Simulation summary

| compound | theory | remark | dissociation energy at 0 K [eV] |
|---|---|---|---|
| gas-phase dissociation SeH(tBu) → Se(tBu) + H | ωB97M-V//ωB97X-D3(BJ) | not checked against measurements | 3.19 |